First-principles data

[DFT-LDA] CaPtAs (Pmc21), (110) surface, 11.7 Å film: electron affinity (EA) = 3.82 eV
[AM05] Ti2Cu3Al3 (Pmmm, no. 47), point defect Cu_Ti (q = 0), 32-atom simulation cell: DOS near EF (about ±0.4 eV) = 0.679 states/eV per atom
[r2SCAN+rVV10] WFePd6 (P4/mmm), Mn substituting for Fe, 1 in 4: ΔE_sub = -1.40 eV
[PET-OMat-S (machine-learned potential)] Li6Ce2BiAs3 (Cm, no. 8): S-wave velocity of the polycrystalline material = 2.581 km/s, Debye temperature (elastic) = 312.7 K
[r2SCAN meta-GGA] Pt4Ni5 (I4/mmm), (100) surface, 7.8 Å film: mean NN distance = 2.459 angstrom, vertical distance between the film's topmost and bottommost nuclei = 6.515 angstrom, separation of the closest pair of atoms = 2.362 angstrom
[r2SCAN meta-GGA] La3MoO6 (R-3, no. 148), point defect V_Mo (q = 0) (site 1 of 2), 40-atom simulation cell (remark: not the ground state; doubtful: two programs disagree under PBEsol): total spin magnetic moment of the cell = 6 μ_B
[HSE06 hybrid DFT] CsRbInBiI6 (R3, no. 146): conduction-band effective mass = 0.26 m_e
[MACE-MPA-0+D3(BJ) (machine-learned potential)] Cd4SSe2Te (I-42m, no. 121), point defect Br_Se, substitution level 1/8: ΔE_sub = -0.08 eV
[r2SCAN meta-GGA] CaCu2Al2(100) (I4/mmm, no. 139), 4.1 Å thick: mean NN distance = 2.515 angstrom, vertical distance between the film's topmost and bottommost nuclei = 3.027 angstrom, separation of the closest pair of atoms = 2.417 angstrom
[MS0] CuAlGe (F-43m), neutral Cu-on-Ge antisite, 24-atom cell: DOS near EF (about ±0.4 eV) = 0.283 states/eV per atom
[MACE-MPA-0 (machine-learned potential)] Cu2InAlO4 (P2/m), Cl substituting for O (next to 1 Al, 1 Cu and 2 In), 1 in 16: ΔE_sub = 3.37 eV
[MGGAC] RbKAu2(110) (Amm2, no. 38), 10.0 Å thick: E_vac − E_VBM = 3.01 eV
[DFT (PBEsol)] Hf2VCN2 (P3m1), Zr substituting for Hf (next to 6 N), 1 in 8 (remark: doubtful: the cells may differ in a second way, such as a distortion that only some of them made, so their differences needn't come from the stated change): DOS near EF (about ±0.4 eV) = 0.368 states/eV per atom
[DFT (PBEsol)] HfZr2Zn3 (P4/mmm), (110) surface, 9.3 Å film: DOS near EF (about ±0.2 eV) = 0.950 states/eV per atom
[rev-vdW-DF2] YCu6Ga6 (C2/m), neutral Cu vacancy (site 2 of 2), 26-atom cell: DOS near EF (about ±0.4 eV) = 0.289 states/eV per atom
[r2SCAN meta-GGA] YNiAl2(100) (Cmmm, no. 65), 6.2 Å thick: E_vac − EF = 4.12 eV
[r2SCAN meta-GGA] Ta5As2P3 (P-6m2), S substituting for P (site 2 of 2), 1 in 9: ΔE_sub = -0.08 eV
[HSE06 hybrid DFT] NiAl5, (110)-oriented film, t ≈ 8 Å, outermost Al atoms replaced with Co: DOS near EF (about ±0.2 eV) = 0.216 states/eV per atom, spin polarization near EF = 33.36 %, largest atomic spin magnetic moment = 1.861 μ_B
[DFT (PBEsol)] cubic BaSnO3 (Pm-3m, no. 221), point defect Nb_Ba, substitution level 1/8: ΔE_sub = 4.68 eV
[r2SCAN meta-GGA] MgRuPb2O6 (C2/m, no. 12), point defect Ga_Pb, substitution level 1/6: cell length a = 9.536 angstrom, unit-cell parameter b = 5.672 angstrom, c = 5.413 angstrom, average nearest-neighbor distance at the 5-coordinate dopant site = 2.013 angstrom, relative change in volume per atom = -2.207 %
[HSE12] La2PtAl (R3m): DOS near EF (about ±0.2 eV) = 0.700 states/eV per atom, average Fermi velocity = 3.713 10⁵ m/s
[r2SCAN meta-GGA] Ru5Rh(001) (C2/m, no. 12), 8.5 Å thick: E_vac − EF = 5.03 eV
[TM] KCaBr3 (R-3), (0001) surface, 14.3 Å film: E_vac − E_VBM = 7.50 eV
[r2SCAN meta-GGA] Fe2CoNi4 (I4/mmm), (110) surface, 3.5 Å film: mean NN distance = 2.369 angstrom, vertical distance between the film's topmost and bottommost nuclei = 1.982 angstrom, separation of the closest pair of atoms = 2.319 angstrom